First-principles data

[HSE06 on r²SCAN geometries] InGaZnO4 quenched into the amorphous state at 3 K ps⁻¹, O atom (of a hydroxyl; neighbours Zn at 1.95 Å (which has 4 O), In at 2.17 Å (4 O); H at 0.984 Å; 0.98 Å from the defect) at interstitial H (charge -1; as a hydroxyl; nearest metals Ga at 2.5 Å, Zn at 2.5 Å, In at 2.6 Å, In at 2.6 Å and Zn at 3.3 Å) (remark: such values missed their lab check; a learned potential made the glass; it may ionize in a larger cell; metals trap two of the electrons, and in HSE06 such forms are almost never as stable as charge +1): nuclear quadrupole coupling constant C_Q of ¹⁷O = -4.51 MHz, EFG asymmetry parameter η = 0.76